Calculated properties

Task: estimate the r2SCAN result for Si_Hf-N_O in polar orthorhombic HfO2 (No. 29) (remark: some electrons of N_O–Si_Hf(-3) may be the host's own).
Answer: pair binding energy (positive means attraction) for N_O[-] + Si_Hf[2-] → (N_O–Si_Hf)[3-] -0.28 eV

Q: What does r2SCAN give for V_Zr-Hf_Zr in baddeleyite (O2Zr) (remark: the host may rearrange around Hf_Zr–v_Zr(0); Hf_Zr–v_Zr can rearrange into a lower defect; the host may rearrange around v_Zr(0); v_Zr can rearrange into a lower defect)?
A: The pair binding energy (positive means attraction) for Hf_Zr[0] + V_Zr[0] → (Hf_Zr–V_Zr)[0] is 0.02 eV.

Q: What does HSE06 give for Cu_i-C_Si in quartz (O2Si) (No. 154) (remark: C_Si–Cu_i(-3) can rearrange into a lower defect; the host may rearrange around C_Si–Cu_i(-3); some electrons of C_Si–Cu_i(-3) may be the host's own; C_Si–Cu_i(-3) may not be converged; C_Si–Cu_i can rearrange into a lower defect; some electrons of C_Si(-2) may be the host's own; the host may rearrange around C_Si(-2); the host may rearrange around Cu_i(-1))?
A: The pair binding energy (positive means attraction) for C_Si[2-] + Cu_i[-] → (C_Si–Cu_i)[3-] is 1.81 eV.

Q: What does r2SCAN give for V_Ga-Ca_Ga in wurtzite GaN (No. 186) (remark: the host may rearrange around Ca_Ga–v_Ga(0); Ca_Ga–v_Ga can rearrange into a lower defect)?
A: The pair binding energy (positive means attraction) for Ca_Ga[-] + V_Ga[+] → (Ca_Ga–V_Ga)[0] is 1.53 eV.

Task: estimate the HSE06 result for Ca_Ga-Be_Ga in β-Ga2O3 (No. 12).
Answer: pair binding energy (positive means attraction) for E_F at midgap -0.24 eV, pair binding energy (positive means attraction) for E_F at the CBM -0.24 eV and pair binding energy (positive means attraction) for neutral pair from neutral constituents 1.20 eV

Q: What does r2SCAN give for Sn_Si-S_Si in Si-I?
A: The pair binding energy (positive means attraction) for S_Si[2+] + Sn_Si[0] → (S_Si–Sn_Si)[2+] is 0.45 eV, the pair binding energy (positive means attraction) for S_Si[+] + Sn_Si[0] → (S_Si–Sn_Si)[+] is 0.37 eV and the pair binding energy (positive means attraction) for S_Si[0] + Sn_Si[0] → (S_Si–Sn_Si)[0] is 0.32 eV.

Q: What does PBE0 give for Si on Hf's site next to Y on Hf's site in HfSiO4 (I41/amd)?
A: The pair binding energy (positive means attraction) for Si_Hf[+] + Y_Hf[-] → (Si_Hf–Y_Hf)[0] is 0.64 eV, the pair binding energy (positive means attraction) for Si_Hf[0] + Y_Hf[-] → (Si_Hf–Y_Hf)[-] is 0.11 eV, the pair binding energy (positive means attraction) for Si_Hf[-] + Y_Hf[-] → (Si_Hf–Y_Hf)[2-] is 0.07 eV and the pair binding energy (positive means attraction) for Si_Hf[2-] + Y_Hf[-] → (Si_Hf–Y_Hf)[3-] is -0.39 eV.

Q: What does HSE06 give for Ti_Hf-F_O in HfO4Zr (No. 7) (modeled as an ordered alloy)?
A: The pair binding energy (positive means attraction) for F_O[+] + Ti_Hf[+] → (F_O–Ti_Hf)[2+] is 0.17 eV, the pair binding energy (positive means attraction) for F_O[+] + Ti_Hf[0] → (F_O–Ti_Hf)[+] is 0.16 eV, the pair binding energy (positive means attraction) for F_O[+] + Ti_Hf[-] → (F_O–Ti_Hf)[0] is 0.50 eV and the pair binding energy (positive means attraction) for F_O[+] + Ti_Hf[2-] → (F_O–Ti_Hf)[-] is 0.77 eV.

Q: What does HSE06 give for S_C-B_C in 4H-CSi?
A: The pair binding energy (positive means attraction) for B_C[-] + S_C[2+] → (B_C–S_C)[+] is 1.00 eV, the pair binding energy (positive means attraction) for B_C[-] + S_C[+] → (B_C–S_C)[0] is 0.63 eV and the pair binding energy (positive means attraction) for B_C[-] + S_C[0] → (B_C–S_C)[-] is 0.34 eV.

Q: What does r2SCAN give for O_N-C_Si in β-N4Si3 (No. 176) (remark: some electrons of C_Si–O_N(-3) may be the host's own; the host may rearrange around O_N(-1))?
A: The pair binding energy (positive means attraction) for C_Si[2-] + O_N[-] → (C_Si–O_N)[3-] is 1.49 eV.

Q: What does HSE06 give for V_P-Se_P in cubic InP (No. 216) (remark: the host may rearrange around Se_P–v_P(0))?
A: The pair binding energy (positive means attraction) for E_F at the CBM is 0.46 eV and the pair binding energy (positive means attraction) for neutral pair from neutral constituents is 0.87 eV.

Task: estimate the r2SCAN result for Zr_Al-C_O in alpha-Al2O3 (No. 167) (remark: C_O–Zr_Al(+4) may not be converged; the host may rearrange around C_O–Zr_Al(+4)).
Answer: pair binding energy (positive means attraction) for C_O[3+] + Zr_Al[+] → (C_O–Zr_Al)[4+] -0.97 eV